Relaxed structures from a DFT study of Si3H8 adsorbed on Si-terminated TaSi2(10-12) precovered with 7.9 CH3O per nm²

They can include metastable forms and reference structures, such as a clean host or a free molecule. Learned potentials proposed many of the starting structures, and made any amorphous part.

A slab (C12H44O12Si63Ta27), relaxed in rev-vdW-DF2 with the first 45 atoms held:
158
Lattice="14.3049 0 0 -4.6427 10.6756 0 0 0 30" pbc="T T F"
Si 10.787 1.638 6
Si 6.519 2.264 6.038
Si -0.298 5.197 6
Si 9.74 5.822 6.038
Si 2.923 8.755 6
Si -1.344 9.381 6.038
Si 13.721 0.529 6.488
Si 2.636 4.087 6.488
Si 5.857 7.646 6.488
Ta 8.317 0.564 6.88
Si 4.068 1.101 6.86
Ta 11.538 4.123 6.88
Si 7.289 4.66 6.86
Ta 0.454 7.681 6.88
Si 10.509 8.218 6.86
Ta 0.257 3.004 7.31
Ta 3.478 6.563 7.31
Ta 6.698 10.121 7.31
Ta 1.67 0.107 7.74
Ta 4.891 3.665 7.74
Ta 8.112 7.224 7.74
Si 9.069 3.049 7.759
Si -2.015 6.607 7.759
Si 1.205 10.166 7.759
Si 12.182 1.921 8.132
Si 1.098 5.48 8.132
Si 4.319 9.038 8.132
Si 6.761 2.045 8.581
Si 2.493 2.671 8.62
Si 9.981 5.604 8.581
Si 5.714 6.229 8.62
Si -1.103 9.162 8.581
Si 8.935 9.788 8.62
Si 9.695 0.936 9.069
Si -1.389 4.494 9.069
Si 1.831 8.053 9.069
Si 0.042 1.508 9.442
Si 3.263 5.067 9.442
Si 6.483 8.625 9.442
Ta 4.291 0.971 9.461
Ta 7.512 4.53 9.461
Ta 10.733 8.088 9.461
Ta 10.536 3.411 9.891
Ta -0.548 6.97 9.891
Ta 2.672 10.528 9.891
Ta 0.864 4.076 10.248
Ta 11.957 0.536 10.304
Si 5.076 3.445 10.35
Si 8.287 7.006 10.306
Ta 4.107 7.647 10.314
Si -2.82 10.584 10.324
Si 8.179 2.344 10.708
Si 11.409 5.858 10.678
Si 0.311 9.439 10.684
Si 2.692 2.458 11.214
Si 5.906 5.973 11.223
Si 1.694 6.625 11.225
Si 4.889 10.21 11.234
Si 12.781 3.088 11.284
Si 9.124 9.556 11.256
Si 8.844 4.875 11.722
Si -2.181 8.469 11.731
Si 5.629 1.392 11.751
Ta 0.288 1.398 11.951
Ta 3.494 4.94 11.959
Ta 6.692 8.578 11.988
Si -0.695 5.442 12.107
Si 2.478 9.01 12.12
Si 10.369 1.9 12.187
Ta 3.304 0.228 12.408
Ta 9.829 7.277 12.371
Ta 6.583 3.754 12.546
Ta 7.931 0.914 12.795
Ta 0.078 7.981 12.79
Si 12.255 0.366 12.881
Si 0.944 3.845 12.853
Ta 11.102 4.52 12.907
Si 4.14 7.466 12.973
Si 7.444 6.457 13.054
Si -3.722 9.85 13.249
Si 4.118 2.842 13.321
Si -2.003 6.804 13.607
Si 1 10.301 13.626
Si 8.955 3.202 13.784
Si 2.342 5.473 14.094
Si 5.431 9.186 14.116
O 3.319 1.568 14.218
O 6.86 5.323 14.189
Si 12.156 2.332 14.256
H 9.73 7.511 14.271
O 5.45 3.041 14.402
O 4.324 10.506 14.428
H 11.927 4.018 14.484
O 1.313 6.814 14.488
Si 10.083 5.993 14.83
O -3.916 9.859 14.918
O -0.659 2.446 15.042
H 1.54 2.357 14.954
C 2.383 1.751 15.302
H 5.152 5.596 15.343
H 8.411 10.352 15.323
O 0.967 10.54 15.311
O 8.55 3.124 15.422
C 6.243 5.705 15.428
O 11.186 1.828 15.549
H -0.079 4.383 15.53
H 8.758 5.82 15.518
H 1.68 8.574 15.511
H 2.006 0.767 15.599
O 2.891 4.912 15.569
H 6.516 6.745 15.619
H 8.821 8.647 15.6
H -0.831 9.492 15.643
H 7.772 0.933 15.706
C 1.544 7.513 15.73
O 6.007 8.913 15.662
C 9.207 9.679 15.674
C 8.499 0.118 15.769
C 5.538 2.801 15.818
H 5.241 1.773 16.026
C -0.49 3.471 16.006
H 2.903 2.245 16.132
H 6.581 2.94 16.117
H 6.635 5.072 16.232
H 2.454 7.147 16.218
H 3.358 9.91 16.187
C -0.089 10.117 16.174
H 4.884 3.514 16.34
H 9.346 0.436 16.381
H 0.675 7.363 16.388
H -1.441 3.742 16.495
H 10.187 3.886 16.483
H 4.039 0.317 16.595
C 9.166 3.496 16.634
H -2.485 8.243 16.618
H 4.561 7.794 16.692
H 9.438 9.902 16.728
C 11.662 1.329 16.793
H 0.205 3.118 16.785
Si 11.062 6.964 16.795
H 11.352 0.279 16.916
H 12.757 1.363 16.866
C 2.465 4.887 16.924
C 5.446 8.428 16.874
H 0.335 9.541 17.012
H 8.562 4.271 17.138
H 1.43 5.229 17.057
H 9.23 2.616 17.294
H 2.537 3.855 17.303
H 6.208 7.827 17.396
H 3.13 5.522 17.534
H 5.156 9.259 17.536
H 11.239 1.93 17.616
H 9.871 7.317 17.655
H -0.517 5.618 17.97
Si -1.956 5.768 18.355
H 11.825 4.397 18.654
H -1.97 6.533 19.643

A slab (C12H36O12Si60Ta27), relaxed in rev-vdW-DF2 with the first 45 atoms held:
147
Lattice="14.3049 0 0 -4.6427 10.6756 0 0 0 30" pbc="T T F"
Si 10.787 1.638 6
Si 6.519 2.264 6.038
Si -0.298 5.197 6
Si 9.74 5.822 6.038
Si 2.923 8.755 6
Si -1.344 9.381 6.038
Si 13.721 0.529 6.488
Si 2.636 4.087 6.488
Si 5.857 7.646 6.488
Ta 8.317 0.564 6.88
Si 4.068 1.101 6.86
Ta 11.538 4.123 6.88
Si 7.289 4.66 6.86
Ta 0.454 7.681 6.88
Si 10.509 8.218 6.86
Ta 0.257 3.004 7.31
Ta 3.478 6.563 7.31
Ta 6.698 10.121 7.31
Ta 1.67 0.107 7.74
Ta 4.891 3.665 7.74
Ta 8.112 7.224 7.74
Si 9.069 3.049 7.759
Si -2.015 6.607 7.759
Si 1.205 10.166 7.759
Si 12.182 1.921 8.132
Si 1.098 5.48 8.132
Si 4.319 9.038 8.132
Si 6.761 2.045 8.581
Si 2.493 2.671 8.62
Si 9.981 5.604 8.581
Si 5.714 6.229 8.62
Si -1.103 9.162 8.581
Si 8.935 9.788 8.62
Si 9.695 0.936 9.069
Si -1.389 4.494 9.069
Si 1.831 8.053 9.069
Si 0.042 1.508 9.442
Si 3.263 5.067 9.442
Si 6.483 8.625 9.442
Ta 4.291 0.971 9.461
Ta 7.512 4.53 9.461
Ta 10.733 8.088 9.461
Ta 10.536 3.411 9.891
Ta -0.548 6.97 9.891
Ta 2.672 10.528 9.891
Si 5.039 3.434 10.305
Ta 0.861 4.054 10.314
Ta 4.06 7.636 10.294
Si -2.825 10.56 10.329
Ta 11.958 0.55 10.368
Si 8.292 7.043 10.356
Si 8.123 2.332 10.669
Si 11.385 5.853 10.725
Si 0.32 9.439 10.777
Si 2.72 2.435 11.204
Si 12.791 3.099 11.177
Si 5.921 6.045 11.227
Si 1.68 6.657 11.168
Si 9.21 9.576 11.171
Si 4.942 10.188 11.156
Si 5.666 1.396 11.648
Si -2.119 8.454 11.657
Si 8.876 4.955 11.769
Ta 0.296 1.352 12.01
Si 10.218 1.854 12.011
Ta 3.515 4.968 11.961
Si -0.771 5.519 12.124
Ta 6.702 8.515 12.056
Si 2.489 9.015 12.126
Ta 3.384 0.257 12.425
Ta 6.501 3.845 12.393
Ta 9.837 7.39 12.514
Ta 7.867 0.817 12.775
Si 1.214 4.212 12.837
Ta 11.118 4.302 12.915
Si 4.269 7.425 12.892
Ta 0.103 8.029 12.999
Si 12.27 1.78 13.148
Si 4.165 2.715 13.188
Si -3.564 9.813 13.279
Si 8.73 3.082 13.446
Si 7.379 6.427 13.355
Si 8.249 9.967 13.634
O 0.77 2.789 13.714
Si -2.303 6.751 13.689
Si 5.007 9.824 13.745
Si 2.056 6.37 13.763
O 6.465 5.223 14.248
O 8.789 6.623 14.383
Si 4.936 0.099 14.507
O 6.581 0.751 14.611
O 9.755 3.785 14.669
O 11.928 5.305 14.745
O -1.268 7.614 14.739
O 0.773 9.153 14.82
H 1.801 1.65 15.093
C 1.09 2.488 15.08
H -0.318 5.219 15.183
O 8.072 9.881 15.314
H 3.821 4.564 15.359
O 2.193 5.865 15.394
O 5.019 9.648 15.428
H 10.455 2.05 15.628
H 0.161 2.198 15.59
H 1.525 3.375 15.563
H -1.294 3.776 15.614
C 6.631 4.831 15.611
C -1.285 4.874 15.579
H 6.021 7.828 15.599
H 2.706 8.94 15.579
H 7.319 2.24 15.842
H 5.96 3.982 15.799
H 7.671 4.53 15.81
C 9.073 6.912 15.754
H 9.738 7.785 15.792
C 7.175 1.15 15.862
H 3.866 2.425 15.887
C 10.128 3.075 15.867
C 1.661 8.8 15.898
H -1.952 9.203 15.902
H 8.146 0.646 15.968
C 3.386 5.372 15.975
C -1.607 8.166 16.021
H -4.338 10.402 16.029
O 4.379 0.408 16.078
H 4.139 6.173 16.062
H 9.573 6.04 16.206
H 1.494 7.751 16.16
C 5.548 8.606 16.225
H 6.359 5.666 16.276
H 8.15 7.151 16.302
C 8.9 10.397 16.329
H 10.939 3.631 16.351
H 9.263 3.038 16.547
H -2.401 7.551 16.47
H 13.243 0.752 16.593
H -1.425 5.287 16.592
H 6.52 0.88 16.699
C 3.998 1.638 16.652
H -0.72 8.148 16.665
H 4.732 8.151 16.814
H 1.44 9.444 16.761
H 6.306 9.011 16.913
H 3.157 4.985 16.983
H 3.046 1.512 17.196
H 8.792 9.768 17.23
H 4.762 1.985 17.373
